r2SCAN+rVV10 gives thiophene adsorbed on α-quartz SiO2(0001) with 9.7 geminal silanols per nm² (coverage 0.70 per nm², intact) a net Bader charge on the adsorbate of 0.02 e and a vacuum level shift on adsorption of -0.14 eV.
rev-vdW-DF2 gives cyclo[CH2CH2CHCHCH] adsorbed on Mo/Si-terminated tetragonal MoSi2(110) a net Bader charge on the adsorbate of -1.33 e, a work function change on adsorption (one adsorbate per 1.25 nm²) of -0.39 eV and a highest harmonic wavenumber of the adsorbate of 3016 cm-1.
r2SCAN+rVV10 gives PH3 adsorbate on the Ti-terminated face of bare TiN(111) (coverage 1.08 per nm², intact) (remark: the slab's magnetism is unchecked; the slab's magnetism is probably much exaggerated; at best metastable, as a reacted form is lower in r2SCAN+rVV10) a net Bader charge on the adsorbate of -1.02 e, a work function change on adsorption of -0.11 eV and a magnitude of the adsorbate's Hirshfeld spin moment of 0.04 μB.
r2SCAN+rVV10 gives BuSH adsorbed on β-Si3N4(0001) with 6.0 NH2 and 6.0 NH per nm² (coverage 0.67 per nm², intact) a net Bader charge on the adsorbate of -0.01 e and a vacuum level shift on adsorption of -0.05 eV.
rev-vdW-DF2 gives the cyclo-CCHCHCHCH adsorption structure on Cu(111) a net Bader charge on the adsorbate of -0.60 e, a work function change on adsorption (one adsorbate per 0.9 nm²) of -0.40 eV and a highest harmonic wavenumber of the adsorbate of 3118 cm-1.
r2SCAN+rVV10 gives Hf(NMe2)4 adsorbed on Ru(0001), with a quarter layer of O in hcp hollows (2×2) (coverage 0.99 per nm², intact) a net Bader charge on the adsorbate of 0.32 e and a work function change on adsorption of -1.36 eV.
rev-vdW-DF2 gives CH3N on the mixed cobalt/silicon-terminated CoSi2 (110) surface a net Bader charge on the adsorbate of -1.43 e, a work function change on adsorption (one adsorbate per 1.21 nm²) of -0.30 eV and a highest harmonic wavenumber of the adsorbate of 3000 cm-1.
rev-vdW-DF2 predicts that Pt(CO) on the Si-terminated PtSi(011) surface (axes b < a < c) has a net Bader charge on the adsorbate of -0.57 e, a work function change on adsorption (one adsorbate per 1.58 nm²) of 0.12 eV and a highest harmonic wavenumber of the adsorbate of 2024 cm-1.
rev-vdW-DF2 gives C2H2 adsorbed on Ir(111) precovered with 16.5 Si per nm² (1.03 nm² cell) (remark: the surface itself rearranges; the layer has a lower arrangement that the search missed; the layer is metastable) a net Bader charge on the adsorbate of -2.28 e, a work function change on adsorption of -0.15 eV and a highest harmonic wavenumber of the adsorbate of 3011 cm-1.
r2SCAN+rVV10 gives SiH3(NEt2) adsorbed on Si(100)-(2×1), with one Cl on each dimer atom (coverage 0.85 per nm², intact) a net Bader charge on the adsorbate of 0.03 e and a vacuum level shift on adsorption of -0.14 eV.
r2SCAN+rVV10 gives NO/bixbyite-Y2O3(111) (clean surface) (coverage 0.52 per nm², intact) a net Bader charge on the adsorbate of -0.19 e, a vacuum level shift on adsorption of 0.10 eV and a magnitude of the adsorbate's Hirshfeld spin moment of 0.94 μB.
rev-vdW-DF2 predicts that Rh(acac)(CO)2 adsorbed on Rh(111) precovered with 6.4 CH3 per nm² (1.57 nm² cell, acac: acetylacetonate) has a net Bader charge on the adsorbate of -0.45 e, a work function change on adsorption of -0.11 eV and a highest harmonic wavenumber of the adsorbate of 3113 cm-1.
rev-vdW-DF2 gives surface-bound CHOH on silicon-terminated Mo3Si(110) a net Bader charge on the adsorbate of -1.03 e, a work function change on adsorption (one adsorbate per 1.35 nm²) of -0.27 eV and a highest harmonic wavenumber of the adsorbate of 3497 cm-1.
rev-vdW-DF2 predicts that Ti(CH3CH(CH3)O)3 adsorbed on Al-terminated γ-TiAl(110) has a net Bader charge on the adsorbate of -0.67 e, a work function change on adsorption (one adsorbate per 1.83 nm²) of -0.85 eV and a highest harmonic wavenumber of the adsorbate of 3017 cm-1.
r2SCAN+rVV10 predicts that adsorbed WOCl4 on an unsupported MoS2 monolayer (coverage 0.72 per nm², intact) has a net Bader charge on the adsorbate of -0.01 e and a vacuum level shift on adsorption of 0.15 eV.
r2SCAN+rVV10 gives TaCl5 adsorbed on fluorinated α-Al2O3(0001), with 15.3 bridging F per nm² (coverage 0.73 per nm², intact) a net Bader charge on the adsorbate of 0.03 e and a vacuum level shift on adsorption of -0.19 eV.